Crystal  Space group  Case  Functional  Remark  Result
CsRbLi2Te2  P4mm  -  AM05  -  lowest optical phonon at the zone centre (negative if imaginary) 51.62 cm⁻¹; mean electronic relative permittivity 4.581; long-wavelength refractive index (mean over directions) 2.140; birefringence (extraordinary less ordinary index) -0.109
In4P3Sb  Amm2  -  PET-MAD-S 1.6 (machine-learned potential)  -  lowest optical phonon at the zone centre (negative if imaginary) 39.12 cm⁻¹
NaLi3Be2S4  Cm  at 8 GPa  DFT-HSE06  -  lowest optical phonon at the zone centre (negative if imaginary) 154.0 cm⁻¹
ZnB2GeO6  R-3  -  AM05  -  lowest optical phonon at the zone centre (negative if imaginary) 175.4 cm⁻¹
ScY2AlN4  R-3m  -  PET-MAD-S 1.6 (machine-learned potential)  -  lowest optical phonon at the zone centre (negative if imaginary) 107.4 cm⁻¹
CuIn2AsTe2  I-4m2  -  DFT-PBEsol  -  lowest optical phonon at the zone centre (negative if imaginary) 41.15 cm⁻¹; mean lattice thermal conductivity at 300 K 8.866 W/(m K); lattice thermal conductivity across the c axis at 300 K 9.765 W/(m K); mean lattice thermal conductivity at 300 K with a single isotope of each element 8.959 W/(m K)
ScNaSSe  R3m  -  PET-MAD-S 1.6 (machine-learned potential)  -  lowest optical phonon at the zone centre (negative if imaginary) 97.39 cm⁻¹
AlHf2Ti  P4/mmm  -  MACE-MPA-0 (machine-learned potential)  -  lowest optical phonon at the zone centre (negative if imaginary) 81.28 cm⁻¹
Pb2CdS3  Immm  -  DFT-r2SCAN  -  lowest optical phonon at the zone centre (negative if imaginary) -39.97 cm⁻¹; mean electronic relative permittivity 11.53; long-wavelength refractive index (mean over directions) 3.395
Mg2HgZnS4  R3m  -  PET-MAD-S 1.6 (machine-learned potential)  -  lowest optical phonon at the zone centre (negative if imaginary) 28.20 cm⁻¹; mean lattice thermal conductivity at 300 K 3.999 W/(m K); lattice thermal conductivity across the c axis at 300 K 5.489 W/(m K); lattice thermal conductivity along the c axis at 300 K 1.021 W/(m K); mean lattice thermal conductivity at 300 K with a single isotope of each element 4.121 W/(m K)
Rb5HBr3F  Cm  -  SevenNet-l3i5 (machine-learned potential)  -  lowest optical phonon at the zone centre (negative if imaginary) 26.62 cm⁻¹
Zr5VN6  P-3m1  -  PET-OMAD-S (machine-learned potential)  not the ground state  lowest optical phonon at the zone centre (negative if imaginary) 96.34 cm⁻¹
Cr3Si-type V3Pt  -  +2.4% biaxial strain in the (001) plane, other dimensions held  DFT-PBEsol  -  lowest optical phonon at the zone centre (negative if imaginary) 83.71 cm⁻¹
CaHP  Pnma  -  r²SCAN+D4  -  lowest optical phonon at the zone centre (negative if imaginary) 108.3 cm⁻¹
SrCaZr2N4  P4mm  on the lattice of SrCaTi2N4  DFT-HSE06  -  lowest optical phonon at the zone centre (negative if imaginary) 52.61 cm⁻¹
TiAlC2  P4/mmm  -  DFT-HSE06  -  lowest optical phonon at the zone centre (negative if imaginary) 238.2 cm⁻¹